DFT results

GAM gives CrFeH (Pmma) (-0.75% biaxial strain in the (100) plane) a cell volume per atom of 7.7 Å³ per atom. PET-OMAD-S (machine-learned potential) predicts that Ta4W5 (P-3m1) has a cell volume per atom of 16.5 Å³ per atom.